{"formula": "monoclinic Er2Al3Si2", "sg": "C2/m", "xc": "r2SCAN", "enthalpy of formation [eV/atom]": -0.58}
{"formula": "TaNi2Ru", "sg": "P4/mmm", "xc": "r2SCAN", "enthalpy of formation [eV/atom]": -0.32}
{"formula": "tetragonal Ni2RhPtGe2", "sg": "P4mm", "xc": "r2SCAN", "average partial charge on nickel by Bader partitioning [e]": -0.02, "average partial charge on rhodium by Bader partitioning [e]": -0.20, "average partial charge on platinum by Bader partitioning [e]": -0.53, "average partial charge on germanium by Bader partitioning [e]": 0.38}
{"formula": "CsC6", "sg": "P63/mmc", "xc": "r2SCAN", "imaginary part of the interband dielectric function at 3 eV": 1.1, "imaginary part of the interband dielectric function at 5 eV": 1.4}
{"formula": "trigonal CaGaTeO6", "sg": "P-31c", "xc": "r2SCAN", "magnitude of the Ga quadrupole coupling constant [MHz]": 9.53, "highest zero-field quadrupole resonance frequency of the Ga nuclei [MHz]": 4.77, "EFG tensor eigenvalue V_zz for Te [×10²¹ V/m²]": 3.00, "Te-site field-gradient asymmetry parameter": 0.00, "EFG tensor eigenvalue V_zz for O [×10²¹ V/m²]": 7.87, "O-site field-gradient asymmetry parameter": 0.58}
{"formula": "monoclinic Cu2PuBr6", "sg": "P2_1/c", "xc": "r2SCAN+U+rVV10", "width of the fully spin-polarized energy window below the VBM [eV]": 0.19, "spin splitting between the conduction band edges [eV]": 1.30}
{"formula": "Ba2ScIrO6", "sg": "Fm-3m", "xc": "r2SCAN", "magnetic moment at the Ir site [μB]": 0.82, "magnetic moment at the O site [μB]": 0.13}
{"formula": "triclinic C9H10N2S", "sg": "P-1", "xc": "r2SCAN+rVV10", "number of 3p electrons per sulfur atom in filled states": 4.3, "VBM-referenced center of mass of the occupied S 3p partial DOS [eV]": -1.38}
{"formula": "orthorhombic Mg2Sn5", "sg": "Pmmn", "xc": "r2SCAN", "mean Bader atomic volume of magnesium [Å3]": 8.0, "mean Bader atomic volume of tin [Å3]": 32.7}
{"formula": "tetragonal LaCoAl4Si2", "sg": "P4/mmm", "xc": "r2SCAN", "unscreened Drude plasma frequency ħω_p [eV]": 3.38, "minimum unscreened ħω_p over polarizations [eV]": 2.94, "lowest plasmon energy ħω_pl [eV]": 15.58, "solar absorptivity of the opaque material [%]": 44, "visible light transmittance of a 10 nm film [%]": 18, "hyperbolic bandwidth [eV]": 0.00}
{"formula": "Mg3Rh5Si2", "sg": "P4/mbm", "xc": "r2SCAN", "imaginary part of the interband dielectric function at 3 eV": 8.7, "imaginary part of the interband dielectric function at 5 eV": 6.2}
{"formula": "tetragonal Y2MgFeC", "sg": "P4/mmm", "xc": "r2SCAN", "reflectance at 450 nm [%]": 50, "reflectance at 550 nm [%]": 52, "reflectance at 633 nm [%]": 49, "reflectance at 650 nm [%]": 48}
{"formula": "Ru5ZnAl6", "sg": "Immm", "xc": "r2SCAN", "average interband ε₂ between 800 and 2500 nm": 29}
{"formula": "triclinic Ti6V2Mo", "sg": "P-1", "xc": "r2SCAN", "EFG tensor eigenvalue V_zz for V [×10²¹ V/m²]": 1.82, "V-site field-gradient asymmetry parameter": 0.92, "magnitude of the V quadrupole coupling constant [MHz]": 2.29, "highest zero-field quadrupole resonance frequency of the V nuclei [MHz]": 0.445, "EFG tensor eigenvalue V_zz for Mo [×10²¹ V/m²]": 9.88, "Mo-site field-gradient asymmetry parameter": 0.67}
{"formula": "tetragonal NdRu2Si2", "sg": "I4/mmm", "xc": "r2SCAN", "Nd 5d PDOS at E_F (states/eV/Nd atom)": 0.53, "Ru 4d PDOS at E_F (states/eV/Ru atom)": 0.46, "Si 3p PDOS at E_F (states/eV/Si atom)": 0.19}
{"formula": "orthorhombic ScVO2Br2", "sg": "Pmm2", "xc": "r2SCAN+U+rVV10", "average spin moment per V atom including induced moments [μB]": 2}
{"formula": "monoclinic La3CoPt", "sg": "P2_1/c", "xc": "r2SCAN", "maximum ρλ over the transport axes [×10⁻¹⁶ Ω m²]": 37.2}
{"formula": "Y2Sc3Se6", "sg": "C2/m", "xc": "r2SCAN", "unscreened Drude plasma frequency ħω_p [eV]": 3.94, "minimum unscreened ħω_p over polarizations [eV]": 3.59, "lowest plasmon energy ħω_pl [eV]": 17.75, "solar absorptivity of the opaque material [%]": 59, "visible light transmittance of a 10 nm film [%]": 85, "hyperbolic bandwidth [eV]": 0.00}
{"formula": "orthorhombic Ba2ZrO4", "sg": "Pbam", "xc": "r2SCAN", "C44 [GPa]": 57.1, "C55 [GPa]": 27.3, "C66 [GPa]": 50.5}
{"formula": "triclinic C9H18CoN3OS2", "sg": "P-1", "xc": "HSE06", "computed energy band gap [eV]": 2.61}
{"formula": "MnTl2SiPo4", "sg": "I-42m", "xc": "r2SCAN+rVV10 shifted to the HSE06 gap", "computed onset energy in excess of the band gap E_g [eV]": 0.48, "direct absorption onset at α = 10 μm⁻¹ [eV]": 1.46, "direct-transition absorption coefficient α(589 nm) [per μm]": 29, "ideal solar cell efficiency for a 0.5 μm thick absorber with direct absorption only [%]": 11.6}
{"formula": "triclinic NaNpO2(AsO4)", "sg": "P-1", "xc": "r2SCAN+U", "magnetic moment [Bohr magnetons per atom]": 0.11}
{"formula": "monoclinic Cu2MgF8", "sg": "P2_1/c", "xc": "r2SCAN", "valence-band separation E_v1 − E_v2 [eV]": 0.00}
{"formula": "rhombohedral Na2InNpCl6", "sg": "R3", "xc": "r2SCAN+U", "magnetic moment [Bohr magnetons per atom]": 0.40}